Calculated properties

CuZn3O4 (space group C2/m), -1.5% (001) biaxial strain, out-of-plane dimension fixed; HSE06 hybrid DFT; magnetic moment: 0.12 μB per atom
VSnSe4, sheet, +2% uniaxial strain along a shortest lattice vector; DFT-LDA; magnetic moment: 0.00 μB per atom
IrCo (space group R-3m), +1.2% uniaxial strain along [0001]; DFT (PBEsol); magnetic moment: 0.00 μB per atom
CoZrTa2O8 (space group P2); PBE+U; magnetic moment: 0.25 μB per atom
TiCd2 (space group P63/mmc); DFT (PBE); magnetic moment: 0.46 μB per atom
Li2CdFeO3 (space group P42/mnm); PBE+U; magnetic moment: 0.00 μB per atom
CoNiSi (space group Amm2); DFT-LDA; magnetic moment: 0.07 μB per atom
La2MnCoSi2 (space group P-4m2), +2% biaxial strain in the (001) plane, other dimensions held; DFT (PBE); magnetic moment: 0.12 μB per atom
Sc2MnFeSi2 (space group P-4m2); DFT-LDA; magnetic moment: 0.47 μB per atom
ZrFeP (space group Pnma); DFT (PBE); magnetic moment: 0.00 μB per atom
La2CoTiO6 (space group Fm-3m); DFT (PBEsol) (remark: not the ground state); magnetic moment: 0.29 μB per atom
FePdAsCl (space group Pmm2); rev-vdW-DF2; magnetic moment: 0.71 μB per atom
VMnB4 (space group Pmmm); DFT (PBE); magnetic moment: 0.27 μB per atom
MnPtPdNi (space group Pmmm); r2SCAN meta-GGA; magnetic moment: 1.35 μB per atom
MnAs (space group Pnma); revPBE (remark: doubtful); magnetic moment: 1.68 μB per atom; vs experiment: MnAs (NiAs type, P63/mmc): saturation moment per atom 1.7 μB (0 K)
TiVP2 (space group Imm2), +2.4% (010) biaxial strain, out-of-plane dimension fixed; r2SCAN meta-GGA; magnetic moment: 0.22 μB per atom